DFT results

## Sc3NO3 (P21/m), (0 1 0)-oriented surface, t_film = 6.3 Å
HSE results
surface energy: 1.92 J/m2

## Cu4YP2 (P42/mnm), (0 0 1)-oriented surface, t_film = 5.6 Å
HSE results
remark: doubtful: it includes the strain energy of another functional's geometry
surface energy: 1.29 J/m2

## perovskite OsNaO3, (1 0 0)-oriented surface, t_film = 10.7 Å
vdW-DF results
remark: doubtful: it includes the strain energy of another functional's geometry
surface energy: 1.09 J/m2

## ordered PbS0.8Se0.2 (I4/m), (1 1 0)-oriented surface, t_film = 13.3 Å
r²SCAN results
surface energy: 0.31 J/m2

## RuPdSrGe2 (I-4m2), (1 0 0)-oriented surface, t_film = 4.2 Å
LDA (VWN) results
remark: doubtful: it includes the strain energy of another functional's geometry
surface energy: 1.48 J/m2

## ThNa2F6 (P-31m), (11-20)-oriented surface, t_film = 8.4 Å
r²SCAN+D3(BJ)-ATM+SOC results
surface energy: 0.59 J/m2

## Al2Ti6O (P-3m1), (10-10)-oriented surface, t_film = 9.9 Å
r²SCAN results
surface energy: 2.08 J/m2

## Pd6Ag2B (Fm-3m), (111) surface, 13.9 Å film
r²SCAN results
surface energy: 1.29 J/m2

## NiCo (P-6m2), (11-20)-oriented surface, t_film = 3.7 Å
MEAM (force field) results
surface energy: 1.99 J/m2

## WYN3 (Ama2), (0 1 0)-oriented surface, t_film = 21.7 Å
PET-OMat-S+D3(BJ) (machine-learned potential) results
surface energy: 1.29 J/m2

## Zn3Sc4Si (R-3m), (10-10)-oriented surface, t_film = 4.0 Å
r²SCAN results
surface energy: 1.43 J/m2

## Al4Cr3 (I4/mmm), (1 0 0)-oriented surface, t_film = 7.5 Å
PET-OMat-S (machine-learned potential) results
surface energy: 2.08 J/m2

## AgAu8Pd2 (C2/m), (1 1 0)-oriented surface, t_film = 7.8 Å
optB88-vdW results
remark: doubtful: it includes the strain energy of another functional's geometry
surface energy: 1.54 J/m2

## WNbTa2C2 (P3m1), (11-20)-oriented surface, t_film = 6.2 Å
r²SCAN+SOC results
remark: doubtful: it includes the strain energy of another functional's geometry
surface energy: 3.61 J/m2

## Ni2MgSi2 (I4/mmm), (1 0 0)-oriented surface, t_film = 7.6 Å
MACE-MPA-0 (machine-learned potential) results
surface energy: 1.26 J/m2

## BiSnSc4N2 (P-6m2), (11-20)-oriented surface, t_film = 6.6 Å
HSE results
remark: doubtful: it includes the strain energy of another functional's geometry
surface energy: 1.22 J/m2